Calculated properties

According to r2SCAN, orthorhombic BrF3PdTl2 in #38 (shear strain of +4.5% between the [001] and [100] directions) has an average electron effective mass of 0.94 m_e. According to WC, Mg2HfGeO6 in R3 (+3.6% uniaxial strain along [0001], other dimensions held) has an average electron effective mass of 0.42 m_e.